Computed values

## Fe4Ti3Si in Im-3m, at 5 GPa
r²SCAN results
N(E) within ~0.2 eV of EF: 0.103 states/eV per atom

## SrCaCu4O6 in P21/m
SevenNet-l3i5 (machine-learned potential) results
formation energy: -1.34 eV/atom